Computed values

When a (101̄0)-oriented surface of rhombohedral Rb₂AuCl (rubidium gold chloride) [No. 166] (film thickness 6.8 Å) is calculated with optB88-vdW, the ionization energy is 4.45 eV.
We ran SCAN on a (112̄0)-oriented surface of rhombohedral MgCN₂ [No. 166] (film thickness 4.9 Å) and found that its ionization energy is 5.31 eV.
When the (010) surface of MgMnBi2S4Cl2 [C2/m] (7.7 Å film) is calculated with N12-SX (remark: not the ground state), the ionization energy is 5.94 eV.
When a (101̄0)-oriented surface of trigonal Al₂GaB₃N₆ [No. 157] (film thickness 12.8 Å) is calculated with DFT-LDA, the ionization energy is 5.27 eV.
We ran HSE06 hybrid DFT on a (110) slab of LaPtAs (lanthanum platinum arsenide) (≈7-Å-thick layer, indices in the ordered crystal's lattice basis) and found that its ionization energy is 3.74 eV.
We ran r2SCAN meta-GGA on a (112̄0)-oriented surface of hexagonal SiSn [No. 186] (film thickness: 8.4 Å, termination: H) and found that its ionization energy is 4.91 eV.
When a (001)-oriented surface of orthorhombic BaSe₃ (barium selenide) [No. 63] (film thickness 8.8 Å) is calculated with DFT (PBEsol), the ionization energy is 4.34 eV.
We ran PBEsol+D3 on the (010) surface of Ag2ZnIn2S5 [Cm] (4.0 Å film) and found that its ionization energy is 5.56 eV.
We ran DFT (PBEsol) on a (010)-oriented surface of monoclinic AgBi₂O₃F [No. 11] (film thickness 5.3 Å) and found that its ionization energy is 5.11 eV.
When a (010)-oriented surface of monoclinic Cd₃O₂S [No. 9] (film thickness 5.7 Å) is calculated with DFT (PBEsol), the ionization energy is 5.97 eV.
When a (311)-oriented surface of cubic CaF₂ (calcium fluoride) [No. 225] (film thickness 6.5 Å) is calculated with HSE06 hybrid DFT, the ionization energy is 9.61 eV. As measured, CaF2 (Fm-3m) has an ionisation energy of 11.96 eV (printed as work function, counted from valence band top).
When a (001)-oriented surface of monoclinic Ca₂WO₅ (calcium tungsten oxide) [No. 5] (film thickness 16.1 Å) is calculated with r2SCAN meta-GGA, the ionization energy is 5.54 eV.